Simulation summary

Within r2SCAN+rVV10, a free-standing 2D crystal of MnSn2O2Cl2 in C2/m, monoclinic (1 layer) (remark: not the ground state) is found to have an ionization potential of 5.36 eV.
Within DFT (r2SCAN), a neutral As-on-Gd antisite defect (AsGd) in GdZnAsO in P4/nmm, tetragonal (32-atom cell) is found to have a net spin moment of the cell of 49 μB and a largest spin moment on one atom of 6.927 μB.
Within DFT (r2SCAN), Ge on the In site (GeIn) in CuHg2InS4 in Pmn2_1, orthorhombic (1 in 4) is found to have a lattice constant a of 8.017 Å, a lattice constant b of 7.045 Å, a lattice constant c of 6.627 Å, a mean distance from the doped site to its 4 nearest neighbours of 2.396 Å and a change in volume per atom of -0.597 %.
Pb2GeTe2Se in C2/c, monoclinic was studied in DFT (r2SCAN) (remark: doubtful), where its hole mass (harmonic mean over directions) equals 0.098 m_e.